According to HISS, the Zn_Pd defect (11-fold site) in AlPd5Nb in #123 (1 of 20 replaced) has a D(E) averaged from about 0.4 eV below to about 0.4 eV above E_F of 0.371 states/eV per atom.
According to WC, SnTiSc2N in #123 has a D(E) averaged from about 0.4 eV below to about 0.4 eV above E_F of 0.821 states/eV per atom.
According to HISS, the neutral Rh_V defect in RhV2C in #194 (calculated in a cell of 32 atoms) has a D(E) averaged from about 0.4 eV below to about 0.4 eV above E_F of 0.481 states/eV per atom.
According to HISS, Cu substituting for Ni in Y3Pt2Ni in P4/mmm (11.1% Cu) (remark: doubtful: the k-mesh, or the interpolation on it, may be too coarse) has a D(E) averaged from about 0.4 eV below to about 0.4 eV above E_F of 0.410 states/eV per atom.
According to rev-vdW-DF2, Al4CuCoTi2 in #166 has a D(E) averaged from about 0.4 eV below to about 0.4 eV above E_F of 0.829 states/eV per atom.
At the DFT (PBEsol) level, the neutral O_i defect in Ti5Te in #65 (calculated in a cell of 36 atoms) shows a D(E) averaged from about 0.4 eV below to about 0.4 eV above E_F of 1.234 states/eV per atom.
At the DFT (r2SCAN) level, a neutral Sc vacancy in ScPt2Ag in I4/mmm (32-atom cell) shows a D(E) averaged from about 0.4 eV below to about 0.4 eV above E_F of 0.341 states/eV per atom.
According to DFT (r2SCAN), Ba2P in #64 has a D(E) averaged from about 0.4 eV below to about 0.4 eV above E_F of 0.521 states/eV per atom.
According to OFR2, ordered Ir3Te0.5S1.5 in #146 has a D(E) averaged from about 0.4 eV below to about 0.4 eV above E_F of 0.720 states/eV per atom.
At the DFT (PBEsol) level, the Mo_V defect in hexagonal vanadium diboride (1 of 8 replaced) shows a D(E) averaged from about 0.4 eV below to about 0.4 eV above E_F of 0.389 states/eV per atom.
According to r²SCAN+rVV10, a neutral Pt vacancy (next to 2 Mo, 6 Ni and 4 Pt) in MoPt6Ni5 in Cmmm (36-atom cell) has a D(E) averaged from about 0.4 eV below to about 0.4 eV above E_F of 0.900 states/eV per atom, an electron spin polarization in an energy window around E_F of -39.14 %, a total spin moment m_s of the cell of 12.1 Bohr magnetons and a largest local spin magnetic moment μ_spin of 0.911 Bohr magnetons.
At the DFT (PBEsol) level, a neutral Ge interstitial in WPt2Ge3 in Pmc21 (24-atom cell) shows a D(E) averaged from about 0.4 eV below to about 0.4 eV above E_F of 0.353 states/eV per atom.
According to DFT (PBEsol), a neutral Se vacancy in TaNb4Se2S2 in C2/m (27-atom cell) has a D(E) averaged from about 0.4 eV below to about 0.4 eV above E_F of 0.584 states/eV per atom.
According to HISS, a neutral Sn vacancy in BaPd2SnSb in P4/nmm (30-atom cell) has a D(E) averaged from about 0.4 eV below to about 0.4 eV above E_F of 0.469 states/eV per atom.
According to DFT (PBEsol), the Y_Zr defect in Ru3ZrC in #221 (1 of 8 replaced) has a D(E) averaged from about 0.4 eV below to about 0.4 eV above E_F of 0.345 states/eV per atom.
According to LAK, the Se_S defect (site 2 of 3) in Y6SiS5 in #12 (doped with 20% selenium) has a D(E) averaged from about 0.4 eV below to about 0.4 eV above E_F of 0.362 states/eV per atom.
At the DFT-LDA level, the neutral V_Ga defect in Ga2Mg in #227 (calculated in a cell of 48 atoms) shows a D(E) averaged from about 0.4 eV below to about 0.4 eV above E_F of 0.435 states/eV per atom.
According to HSEsol, Lu substituting for Y (next to 12 Si) in Y2RhSi3 in P63/mmc (1 in 8) has a D(E) averaged from about 0.4 eV below to about 0.4 eV above E_F of 0.244 states/eV per atom.
According to hybrid DFT (HSE06), the neutral V_Ni defect in InNi4Y in #216 (calculated in a cell of 24 atoms) has a D(E) averaged from about 0.4 eV below to about 0.4 eV above E_F of 0.476 states/eV per atom.
At the r²SCAN+rVV10 level, the Pt_Fe defect in Fe4ScP2 in #136 (1 of 16 replaced) shows a D(E) averaged from about 0.4 eV below to about 0.4 eV above E_F of 0.543 states/eV per atom, an electron spin polarization in an energy window around E_F of -33.36 %, a total spin moment m_s of the cell of 37.46 Bohr magnetons and a largest local spin magnetic moment μ_spin of 2.752 Bohr magnetons.
At the DFT-LDA level, Mg2Ir2Li3Zn in C222 shows a D(E) averaged from about 0.4 eV below to about 0.4 eV above E_F of 0.379 states/eV per atom.
At the hybrid DFT (HSE06) level, the Na_Ru defect in Ru2B3 in #194 (1 of 16 replaced) shows a D(E) averaged from about 0.4 eV below to about 0.4 eV above E_F of 0.148 states/eV per atom.
According to DFT (PBEsol), SnIn3Sc12 in #123 (remark: doubtful: the average over energy may be far from the value at the Fermi level itself, and can even change the other way) has a D(E) averaged from about 0.4 eV below to about 0.4 eV above E_F of 1.468 states/eV per atom.
At the DFT (r2SCAN) level, the Co_Fe defect (site 2 of 2) in Al4Fe8U in #139 (doped with 12.5% cobalt) (remark: doubtful) shows a D(E) averaged from about 0.4 eV below to about 0.4 eV above E_F of 0.701 states/eV per atom, an electron spin polarization in an energy window around E_F of -40.47 %, a total spin moment m_s of the cell of 14.7 Bohr magnetons and a largest local spin magnetic moment μ_spin of 2.661 Bohr magnetons.
According to rev-vdW-DF2, the neutral V_Ru defect in GaIr6Ru in #123 (calculated in a cell of 32 atoms) has a D(E) averaged from about 0.4 eV below to about 0.4 eV above E_F of 0.850 states/eV per atom.
According to hybrid DFT (HSE06), the Au_Ru defect in Al5RuTi in #123 (1 of 4 replaced) has a D(E) averaged from about 0.4 eV below to about 0.4 eV above E_F of 0.306 states/eV per atom.
At the DFT (PBEsol) level, the Cu_Pd defect (site 2 of 3) in Sn3GaPd4Y2 in #21 (1 of 12 replaced) shows a D(E) averaged from about 0.4 eV below to about 0.4 eV above E_F of 0.493 states/eV per atom.
According to HISS, Al6Ni5Pt in #65 has a D(E) averaged from about 0.4 eV below to about 0.4 eV above E_F of 0.282 states/eV per atom.
According to r²SCAN+rVV10, the neutral Pd_Ni defect (site 2 of 2) in Ni3PdB2 in #42 (calculated in a cell of 36 atoms) has a D(E) averaged from about 0.4 eV below to about 0.4 eV above E_F of 0.542 states/eV per atom.
At the DFT-LDA level, Al8Au3CuCa in #12 shows a D(E) averaged from about 0.4 eV below to about 0.4 eV above E_F of 0.264 states/eV per atom.
At the HISS level, In substituting for Zn in AuCu3Zn4 in P4/mmm (1 in 16) (remark: doubtful: it relaxed to a cell whose proportions differ from the given one's by over 8%) shows a D(E) averaged from about 0.4 eV below to about 0.4 eV above E_F of 0.196 states/eV per atom.
At the TM level, the Nb_Zr defect (3-fold site) in MoZrCN in #143 (1 of 9 replaced) shows a D(E) averaged from about 0.4 eV below to about 0.4 eV above E_F of 0.425 states/eV per atom.